First-principles data

Calculations on Ce(111) on TiB(101) (FeB structure) with r2SCAN+rVV10 yield a work of separation (WoS) of 3.57 J/m², a work of adhesion (capped at twice the metal surface energy) of 2.87 J/m², a Young–Dupré contact angle of 0 deg and an interfacial separation of 1.78 Å.
Calculations on the GaSb (110)/ZrCoBi (110) interface with r2SCAN+rVV10 yield a work of interfacial separation of 2.15 J/m², a shortest nearest-neighbour distance across the interface of 2.51 Å and an interface dipole of 0.32 eV.
Calculations on the CdTe (110)/RbNdSe2 (10-14) interface with r2SCAN+rVV10 yield a work of interfacial separation of 0.39 J/m², a shortest nearest-neighbour distance across the interface of 2.72 Å and an interface dipole of 0.87 eV.
With r2SCAN+rVV10, we obtain for the CdZnTe2 (100) [zincblende (110)]/CsPbF3 (100) interface a work of interfacial separation of 0.23 J/m², a shortest nearest-neighbour distance across the interface of 2.14 Å and an interface dipole of 1.10 eV.
With r2SCAN+rVV10, we obtain for Cmcm ScSi(111) on Pa-3 ZnSe2(110) (remark: this method failed a lab check: work of separation) a work of interfacial separation of 1.85 J/m².
With r2SCAN+rVV10, we obtain for the LiF (100)/Sb2Se3 (100) interface a work of interfacial separation of 0.19 J/m², a shortest nearest-neighbour distance across the interface of 2.76 Å and an interface dipole of -0.09 eV.
Calculations on Fddd TiSi2(001) on Pm-3m ScPt(111) with r2SCAN+rVV10 yield a work of interfacial separation of 3.25 J/m², a shortest nearest-neighbour distance across the interface of 2.39 Å and a V_CPD of -0.52 eV.
Calculations on the Ni3Sn4 (001)/GaO2H (100) interface with r2SCAN+rVV10 (remark: this method failed a lab check: work of separation) yield a work of interfacial separation of 0.45 J/m².
With r2SCAN+rVV10, we obtain for P63/mmc Zr(10-10) on I41/a SrAu2O4(100) (remark: this method failed a lab check: work of separation) a work of interfacial separation of 7.75 J/m².
With r2SCAN+rVV10, we obtain for R-3c Al2O3(0001) on Cmm2 V2MoO8(010) a work of interfacial separation of 1.04 J/m², a shortest nearest-neighbour distance across the interface of 1.82 Å and an interface dipole of -0.62 eV.
With r2SCAN+rVV10, we obtain for I-4 ZnIn2Se4(100) on Fdd2 Sr3As4(110) a work of interfacial separation of 0.88 J/m², a shortest nearest-neighbour distance across the interface of 2.42 Å and an interface dipole of 1.75 eV.
Calculations on the Si (100)/RbN3 (001) interface with r2SCAN+rVV10 yield a work of interfacial separation of 0.74 J/m², a shortest nearest-neighbour distance across the interface of 1.76 Å and an interface dipole of 0.66 eV.
Calculations on Ir(001) on HfGeO4(112) (scheelite structure) with r2SCAN+rVV10 (remark: this method failed a lab check: a work of adhesion's change between two substrates) yield a work of separation (WoS) of 2.22 J/m², a work of adhesion (capped at twice the metal surface energy) of 2.22 J/m² and a Young–Dupré contact angle of 112 deg.
Calculations on the TiO2 (110) (P42/mnm)/4H SiC (10-10) interface with r2SCAN+rVV10 yield a work of interfacial separation of 1.86 J/m², a shortest nearest-neighbour distance across the interface of 1.48 Å and an interface dipole of 0.29 eV.
With r2SCAN+rVV10, we obtain for Zn(0001) on Al2O3(100) (β-gallia structure) (remark: this method failed a lab check: a work of adhesion's change between two substrates) a work of separation (WoS) of 0.41 J/m², a work of adhesion (capped at twice the metal surface energy) of 0.41 J/m² and a Young–Dupré contact angle of 106 deg.
With r2SCAN+rVV10, we obtain for F-43m GaP(110) on Pnma ThSe2(100) a work of interfacial separation of 0.40 J/m², a shortest nearest-neighbour distance across the interface of 2.33 Å and an interface dipole of -0.81 eV.